crystal; space group; system; functional; result; experimental value
Cu₃Ni₃Sn₂; P3̄m1, No. 164; 2/2 superlattice; r²SCAN; "density ρ 9.460 g/cc; average nearest-neighbor distance 2.564 Å; cell length a 5.353 Å; unit-cell edge length c 8.545 Å; mean separation ⟨d⟩ between nickel and its 12 closest neighbors 2.638 Å; mean separation ⟨d⟩ between copper and its 12 closest neighbors 2.662 Å"; -
Hf₂InC; R3̄m, No. 166; -; r²SCAN; "density ρ 11.43 g/cc; average nearest-neighbor distance 2.484 Å; cell length a 3.314 Å; unit-cell edge length c 22.16 Å; mean separation ⟨d⟩ between indium and its 12 closest neighbors 3.221 Å"; Hf2InC (P63/mmc): density 11.57 g/cm³ (theoretical density from lattice parameters)
BaEuZn₄Si₃Ge; Cm, No. 8; 2/2 superlattice; GGA-PBEsol; "density ρ 6.202 g/cc; average nearest-neighbor distance 2.620 Å; cell length a 10.12 Å; unit-cell edge length b 6.141 Å; unit-cell edge length c 12.19 Å; conventional-cell β 90.02 degrees"; -
LuScNi2Al4; Amm2; 1 + 1 superlattice; r²SCAN; "density ρ 5.679 g/cc; average nearest-neighbor distance 2.490 Å; cell length a 6.716 Å; unit-cell edge length b 4.003 Å; unit-cell edge length c 9.684 Å; mean separation ⟨d⟩ between scandium and its 13 closest neighbors 3.014 Å"; -
ZrCrV₄C₂; C2/m, No. 12; 2/2 superlattice; r²SCAN; "density ρ 6.583 g/cc; average nearest-neighbor distance 2.194 Å; cell length a 9.200 Å; unit-cell edge length b 3.011 Å; unit-cell edge length c 13.54 Å; conventional-cell β 93.34 degrees"; -
ordered Fe₃Si₀.₅Ge₀.₅; P4̄m2, No. 115; 2/2 superlattice; GGA-PBEsol; "density ρ 8.000 g/cc; average nearest-neighbor distance 2.300 Å; cell length a 4.488 Å; unit-cell edge length c 8.980 Å; mean separation ⟨d⟩ between silicon and its 12 closest neighbors 2.496 Å; mean separation ⟨d⟩ between germanium and its 12 closest neighbors 2.523 Å"; -
TaCoNiAl; F-43m; 1 + 1 superlattice; r²SCAN; "density ρ 10.46 g/cc; average nearest-neighbor distance 2.560 Å; cell length a 5.912 Å; mean separation ⟨d⟩ between cobalt and its 8 closest neighbors 2.560 Å; mean separation ⟨d⟩ between nickel and its 8 closest neighbors 2.560 Å"; -
Zr₄FeCo; I422, No. 97; -; r²SCAN; "density ρ 7.175 g/cc; average nearest-neighbor distance 2.702 Å; cell length a 6.257 Å; unit-cell edge length c 5.671 Å; mean separation ⟨d⟩ between zirconium and its 15 closest neighbors 3.176 Å"; -
Pd₃AuIn; C2/c, No. 15; -; r²SCAN; "density ρ 12.86 g/cc; average nearest-neighbor distance 2.792 Å; cell length a 4.808 Å; unit-cell edge length b 14.54 Å; unit-cell edge length c 4.815 Å; conventional-cell β 104.5 degrees"; -
CdZnS2; R3m; -; r²SCAN; "density ρ 4.485 g/cc; average nearest-neighbor distance 2.386 Å; cell length a 3.967 Å; unit-cell edge length c 19.71 Å; mean separation ⟨d⟩ between zinc and its 4 closest neighbors 2.378 Å"; -
CuNiZn₂Ge; P2/m, No. 10; 1/1 superlattice; r²SCAN; "density ρ 7.791 g/cc; average nearest-neighbor distance 2.425 Å; cell length a 5.048 Å; unit-cell edge length b 3.990 Å; unit-cell edge length c 6.893 Å; conventional-cell β 90.22 degrees"; -
CoIrPt₂Cu₂; Cm, No. 8; 2/2 superlattice; GGA-PBEsol; "density ρ 16.20 g/cc; average nearest-neighbor distance 2.559 Å; cell length a 11.62 Å; unit-cell edge length b 2.665 Å; unit-cell edge length c 10.41 Å; conventional-cell β 102.2 degrees"; -
Mg₂PtCu₃; R3̄m, No. 166; -; r²SCAN; "density ρ 8.208 g/cc; average nearest-neighbor distance 2.590 Å; cell length a 4.850 Å; unit-cell edge length c 12.94 Å; mean separation ⟨d⟩ between platinum and its 12 closest neighbors 2.709 Å"; -
AlGaS₂Te; Imm2, No. 44; 1/1 superlattice; HSE; "density ρ 3.692 g/cc; cell length a 7.109 Å; unit-cell edge length b 7.142 Å; mean separation ⟨d⟩ between gallium and its 4 closest neighbors 2.391 Å; mean separation ⟨d⟩ between aluminum and its 4 closest neighbors 2.362 Å"; -
V₄MoWMnFe; Pmm2, No. 25; 1/1 superlattice; GGA-PBEsol; "density ρ 9.637 g/cc; average nearest-neighbor distance 2.483 Å; cell length a 2.951 Å; unit-cell edge length b 4.175 Å; unit-cell edge length c 8.313 Å; mean separation ⟨d⟩ between molybdenum and its 14 closest neighbors 2.754 Å"; -
ordered Sr₀.₅Ca₀.₅RhO; Pmmm, No. 47; 2/2 superlattice; r²SCAN; "density ρ 6.057 g/cc; average nearest-neighbor distance 2.151 Å; cell length a 3.880 Å; unit-cell edge length b 3.912 Å; unit-cell edge length c 13.20 Å; mean separation ⟨d⟩ between calcium and its 4 closest neighbors 2.492 Å"; -
SrLaAu4Sn4; P4mm; 1 + 1 superlattice; r²SCAN; "density ρ 9.944 g/cc; average nearest-neighbor distance 2.877 Å; cell length a 4.685 Å; unit-cell edge length c 11.33 Å; mean separation ⟨d⟩ between strontium and its 16 closest neighbors 3.638 Å; mean separation ⟨d⟩ between lanthanum and its 16 closest neighbors 3.611 Å"; -
Fe3Pd2Pt2Ni; P4/nmm; 2 + 2 superlattice; GGA-PBEsol; "density ρ 13.08 g/cc; average nearest-neighbor distance 2.629 Å; cell length a 3.786 Å; unit-cell edge length c 14.70 Å; mean separation ⟨d⟩ between palladium and its 12 closest neighbors 2.648 Å; mean separation ⟨d⟩ between platinum and its 12 closest neighbors 2.653 Å"; -
Cu₃Ni₃Li₂; R3̄m, No. 166; 2/2 superlattice; r²SCAN; "density ρ 7.159 g/cc; average nearest-neighbor distance 2.462 Å; cell length a 4.994 Å; unit-cell edge length c 24.52 Å; mean separation ⟨d⟩ between copper and its 12 closest neighbors 2.513 Å; mean separation ⟨d⟩ between nickel and its 12 closest neighbors 2.486 Å"; -
Ta₆AgAu; P4/mmm, No. 123; 2/2 superlattice; r²SCAN; "density ρ 16.19 g/cc; average nearest-neighbor distance 2.837 Å; cell length a 3.366 Å; unit-cell edge length c 25.18 Å; mean separation ⟨d⟩ between gold and its 14 closest neighbors 3.053 Å; mean separation ⟨d⟩ between silver and its 14 closest neighbors 3.067 Å"; -
MgAsP; C222, No. 21; 2/2 superlattice; HSE; "density ρ 3.176 g/cc; average nearest-neighbor distance 2.381 Å; cell length a 11.02 Å; unit-cell edge length b 11.02 Å; unit-cell edge length c 4.483 Å; mean separation ⟨d⟩ between arsenic and its 4 closest neighbors 2.519 Å"; -
Zr₂Ti₂IrCu; Pmm2, No. 25; 2/2 superlattice; r²SCAN; "density ρ 8.507 g/cc; average nearest-neighbor distance 2.729 Å; cell length a 3.111 Å; unit-cell edge length b 10.38 Å; unit-cell edge length c 6.454 Å; mean separation ⟨d⟩ between titanium and its 14 closest neighbors 2.995 Å"; -
Hg₄SrBi₂; R3̄m, No. 166; -; r²SCAN; "density ρ 10.29 g/cc; average nearest-neighbor distance 3.132 Å; cell length a 5.324 Å; unit-cell edge length c 25.80 Å; mean separation ⟨d⟩ between bismuth and its 11 closest neighbors 3.388 Å"; -
ordered Nb₂Se₁.₅S₁.₅; P1̄, No. 2; 2/2 superlattice; r²SCAN; "density ρ 5.987 g/cc; average nearest-neighbor distance 2.486 Å; cell length a 6.376 Å; unit-cell edge length b 6.900 Å; unit-cell edge length c 9.129 Å; mean separation ⟨d⟩ between selenium and its 3 closest neighbors 2.641 Å"; -